{"compound": "GaN (wurtzite), Sr content 8.33% and Ti content 8.33% of cation sites", "system": "stress-free, one quasi-random Ga40Sr4Ti4N48 cell, lowest unconstrained path found for polarization reversal in 48 formula units", "method": "r2SCAN+rVV10", "remark": "not checked against measurements; may be too low", "ΔEsw (switching barrier) [meV per formula unit]": 87.9}
{"compound": "PtAl2", "space_group": "Fm-3m", "method": "RPBE + defect scattering theory", "remark": "not checked against measurements; this defect holds the excess only above a site fraction of about 6e-03 at 400 °C; spin-orbit coupling would change it", "ρ0 per at.% excess Al (dilute limit, Al_Pt antisites) [μΩ-cm]": 3.93}
{"compound": "α-cristobalite SiO2(101) with 4.9 Q³ silanols/nm²", "system": "Zn atom (in C6H18HfN3OZn; bonded to O and N, and to 2 O of the surface) of the adsorbed product of the step Zn-O-H* + Hf(NMe2)4 → Zn-O-Hf(NMe2)3* + HNMe2 (earlier: ZnMe2 binds at O-H and loses Me as CH4, then H2O replaces the grafted group's Me with OH, releasing CH4), coverage 0.61 per nm²", "method": "r2SCAN on r2SCAN+rVV10 geometries", "remark": "the product may have lower forms", "Zn Bader charge (ground state) [e]": 1.28, "Bader charge on Zn in the core-hole state, including the charge of the hole [e]": 1.86, "ΔN_Bader of the adsorbate (core-hole state minus ground state, overestimates charge transfer)": 0.17}
{"compound": "Al-doped polar orthorhombic Hf0.5Zr0.5O2 (Pca2₁) with Al on 6.25% of cation sites and charge-compensating vacancies on 1.56% of O sites", "system": "(111) film at 0% biaxial strain, one quasi-random Hf15Zr15Al2O63 cell, uniform polarization reversal with oxygen crossing the cation planes, through Pbcm", "method": "PBEsol", "remark": "not checked against measurements", "ΔEsw (switching barrier) [meV per formula unit]": 143.2, "ΔE between final and initial polarization states, E_final − E_initial, with dopants kept on their original sites [meV per formula unit]": 10.9, "spontaneous polarisation along c, taken as half the switched charge [μC/cm²]": 71.5}
{"compound": "reaction Ru(Me-amd)* + O* → Ru(CH3NC(CH3)NCH2)* + OH* on Ru(0001)", "system": "Me-amd: N,N'-dimethylacetamidinate", "method": "harmonic transition-state theory on optB88-vdW//rev-vdW-DF2", "remark": "the same calculation in rev-vdW-DF2 missed its lab check on barriers; the barrier may be too low, as DFT didn't follow the whole path", "log10 of the forward rate constant in s⁻¹ at 200 °C, per site at unit coverages": -1.6, "log10 of the forward rate constant in s⁻¹ at 300 °C, per site at unit coverages": 1.2, "log10 of the forward rate constant in s⁻¹ at 400 °C, per site at unit coverages": 3.2, "base-10 logarithm of the per-site reverse rate constant in s⁻¹ at 300 °C and unit coverages": 3.2}
{"compound": "gas-phase reaction Al(CH3CH(CH2)CH3)2(hfac) → Al(CH3CH(CH2)CH3)(hfac)(CH3) + CH3CHCH2", "system": "hfac: hexafluoroacetylacetonate", "method": "transition-state theory on ωB97M(2)//PBE0-D3(BJ) with Lindemann falloff", "remark": "the same calculation in ωB97M-V missed its lab check on main-group rates", "base-10 logarithm of the reaction rate constant in s⁻¹ at 300 °C in N2 at 100 Pa": -8.0}
{"compound": "non-crystalline InGaZnO4", "system": "Ga atom (bonded to 4 O at 1.77 to 1.89 Å), defect-free, quenched sample 8", "method": "r2SCAN", "remark": "such values missed their lab check; a learned potential made the glass", "⁷¹Ga C_Q [MHz]": -27.6, "asymmetry ηQ of the quadrupole coupling tensor": 0.09}
{"compound": "monoclinic HfO2", "space_group": "P21/c", "system": "Cu on Hf's site, net spin 2 μB at charge -1 and 1 μB at charge -2, in a metastable form at charge -1", "method": "HISS", "remark": "such values missed their lab check", "E_rel (q = -1, from the q = -2 geometry) [eV]": 1.42, "Huang–Rhys S of the final charge state -1 after a vertical transition at the geometry of charge state -2": 45, "ħΩ (charge -1, -1/-2 configuration coordinate) [meV]": 27, "E_rel (q = -2, from the q = -1 geometry) [eV]": 1.55, "Huang–Rhys S of the final charge state -2 after a vertical transition at the geometry of charge state -1": 47, "ħΩ (charge -2, -1/-2 configuration coordinate) [meV]": 29}
{"compound": "gas-phase reaction e + P(CF3) → P⁺ + CF3 + 2e", "method": "PBE0-D3(BJ)//ωB97X-D3(BJ)", "remark": "not checked against measurements", "thermodynamic threshold energy at 0 K [eV]": 13.12}
{"compound": "a free-standing (111) film of 5 cation layers cut from cubic P-43m ZrO2", "system": "at -3% biaxial strain, bare, held to its symmetry", "method": "r2SCAN+rVV10", "remark": "not checked against measurements; keeps its phase only while its symmetry is held", "⟨dM–O⟩ for μ_3-O at the positive polar surface [Å]": 2.19, "mean Bader charge qB of μ_3-O at the surface on the positive side of the polarization [e]": -1.35, "⟨dM–O⟩ for μ_4-O at the positive polar surface [Å]": 2.21, "mean Bader charge qB of μ_4-O at the surface on the positive side of the polarization [e]": -1.35}
{"compound": "bare β-Si3N4(0001)", "system": "surface N atom (bonded to H and 2 Si; 0.3 Å below the adsorbate-free surface's top heavy atom) beside reacted CH4 (split into CH3 (on Si) and H (on N)), coverage 0.67 per nm²", "method": "r2SCAN+rVV10", "remark": "the surface is metastable, as it has a lower form; other products may be lower", "r(N-H) [Å]": 1.01, "length of the shortest nitrogen–silicon bond [Å]": 1.65, "largest bonded N–Si distance [Å]": 1.78}
{"compound": "outward diffusion of N at the Rh(111) surface", "system": "1.8 N atoms/nm², from its most stable site 2.15 to 4.3 Å deep to that up to 2.15 Å deep", "method": "RPBE + harmonic transition-state theory on rescaled rev-vdW-DF2 geometries and vibrations", "log₁₀ rate constant (s⁻¹) at 200 °C": -4.2, "log₁₀ rate constant (s⁻¹) at 300 °C": -1.2, "log₁₀ rate constant (s⁻¹) at 400 °C": 0.8}